Simulation summary

ωB97X-D3(BJ) gives gaseous SrMe2 (name: dimethylstrontium) a Sr partial atomic charge (Hirshfeld) of 0.94 e and a Hirshfeld charge q(CH3) of each methyl ligand of -0.47 e.

ωB97X-D3(BJ) predicts that gaseous Sr(OH)2⁺ (doublet, cation of: dihydroxostrontium) has a Sr partial atomic charge (Hirshfeld) of 1.28 e, a Hirshfeld charge on each OH ligand of -0.14 e, a Hirshfeld spin density on Sr of -0.01 and a Hirshfeld spin population on each OH ligand of 0.51.